[DFT (PBEsol)] Ag1 Bi1 In1(010) surface (Imm2), t_film = 4.2 Å: workfunction = 4.39 eV
[r²SCAN+rVV10] Ca2 Cu6 P5 (I4/mmm), Te incorporated on the P sublattice (Te_P) (site 1 of 3), 20% Te doping: electronic DOS in a window of about ±0.4 eV centered on the Fermi energy = 0.290 states/eV per atom
[DFT (PBE)] W3Ge2Si4 (C2/m), (100) surface, 8.0 Å film: mean NN distance = 2.593 Å, film thickness t from the outermost nuclear positions = 7.114 Å, min. internuclear distance = 2.527 Å
[PBE+D3(BJ)] Ga (Cmce): electronic DOS in a window of about ±0.2 eV centered on the Fermi energy = 0.215 states/eV per atom